First-principles data

r2SCAN meta-GGA run on rhombohedral ScSiTe3 (No. 148) finished: volume = 32.1 Å³/atom
r2SCAN+rVV10 run on CdI2-type SiS2 (P-3m1) finished: net magnetic moment = 0.00 μB/atom
r2SCAN meta-GGA run on trigonal MgFeAlTe4 (No. 156) finished: formation energy = -0.46 eV/atom
r2SCAN+rVV10 run on Al3CO2 (P21/c) finished: formation energy = -1.90 eV/atom
LAK run on LiCaP (P-62m) finished: volume = 19.5 Å³/atom
r2SCANh run on rhombohedral Ba3Lu2Bi2O11 (No. 166) finished: net magnetic moment = 0.00 μB/atom
r2SCAN meta-GGA run on rhombohedral Hf2Mn3Fe (No. 166) finished: gain of a spin spiral over the lowest collinear order = 0.0 meV per magnetic atom, twist of the spin spiral = 0 ° per nm, angle from collinear of the spiral's nearest spins that turn = 0.00 °
r2SCAN+rVV10 run on K3SbTe3Se (R3m) finished: formation energy = -0.86 eV/atom
r2SCAN meta-GGA run on cubic Pd2TiTl (No. 225) finished: volume = 16.8 Å³/atom
r2SCAN meta-GGA run on orthorhombic Ca4P2Se (No. 62) finished: formation energy = -1.49 eV/atom
HSE06 hybrid DFT run on orthorhombic MgCN2 (No. 58) finished: calculated band gap = 5.68 eV
r2SCAN meta-GGA run on trigonal CaPd5C3 (No. 147) finished: formation energy = -0.12 eV/atom
r2SCAN meta-GGA run on (111)-oriented orthorhombic BaCu2S2 surface finished: surface energy = 0.60 J/m2
r2SCAN meta-GGA run on (112)-oriented tetragonal W3Si4 surface (No. 139) finished: surface energy = 2.62 J/m2
r2SCAN meta-GGA run on monoclinic Mn3Al2Si (No. 12) finished: bulk modulus = 113 GPa
PBEsol+DMFT at 600 K with a fixed double counting, paramagnetic run on Mn3Pd (P-4m2) finished: paramagnet's gap by DMFT = 0.0 eV, largest instantaneous local moment along one axis by DMFT = 3.86 μB, paramagnet's largest lasting local moment along one axis by DMFT = 3.70 μB